Computed values

r²SCAN's bands fitted to HSE06's (without spin-orbit coupling) run on orthorhombic NaSiB3 (space group No. 62), temperature: 300, bands: hse06, carriers: electrons, doping: 19 finished: E_g (HSE06) of the input bands = 0.74 eV
r²SCAN's bands fitted to HSE06's (without spin-orbit coupling) run on rhombohedral SnGeTe2 (space group No. 160), temperature: 300, bands: hse06, carriers: electrons, doping: 19 finished: E_g (HSE06) of the input bands = 0.56 eV
r²SCAN's bands fitted to HSE06's (without spin-orbit coupling) run on monoclinic PbSnS2 (space group No. 11), temperature: 600, bands: hse06, carriers: electrons, doping: 19 finished: E_g (HSE06) of the input bands = 1.21 eV
r²SCAN's bands fitted to HSE06's (without spin-orbit coupling) run on tetragonal ruthenium tetraphosphide (space group No. 92), temperature: 600, bands: hse06, carriers: holes, doping: 19 finished: E_g (HSE06) of the input bands = 1.52 eV